First-principles data

## cubic Dy₂O₃ (dysprosia) in Ia-3, zinc at the dysprosium position (Zn_Dy), Wyckoff 8a site, 6-fold coordinated by O, mean neighbour distance 2.28 Å
DD-RSH-CAM results
remark: this charge state isn't settled
distance from the Zn atom to its nearest neighbour, O (charge +1): 1.96 Å
displacement of the Zn atom from the lattice site (charge +1): 0.48 Å
distance from the Zn atom to its nearest neighbour, O (charge -1): 2.20 Å
displacement of the Zn atom from the lattice site (charge -1): 0.05 Å
distance from the Zn atom to its nearest neighbour, O (charge -3): 2.36 Å
displacement of the Zn atom from the lattice site (charge -3): 1.10 Å